Computed values

hydrogen-terminated germanium (100) (2×1, one hydrogen per dimer atom) compared to amorphous SiO2 with 4.1 OH groups per square nanometer, initial uptake of AsH3 with no inhibitor, precursor pressure of 10 Pa by transition-state theory on r2SCAN+rVV10 (no better than guessing on published processes) (remark: this method missed its lab check on sticking probabilities; first steps on ideal surfaces, not a film's selectivity; one patch of a glass that a learned potential made; the limits are for a further step that takes 1 s or no time; the slab has a lower form; this approach missed its lab check on selectivity; uptake on H-terminated Ge may be too low) → lower-bound log10 uptake selectivity (rate on H-terminated Ge over rate on SiO2) at 400 °C 1.8, lower-bound log10 uptake selectivity (rate on H-terminated Ge over rate on SiO2) at 500 °C 1.6, lower-bound log10 uptake selectivity (rate on H-terminated Ge over rate on SiO2) at 600 °C 1.5, upper bound on log10 of the ratio of the uptake rate on H-terminated Ge to that on SiO2 at 400 °C 5.8, upper bound on log10 of the ratio of the uptake rate on H-terminated Ge to that on SiO2 at 500 °C 5.1, upper bound on log10 of the ratio of the uptake rate on H-terminated Ge to that on SiO2 at 600 °C 4.5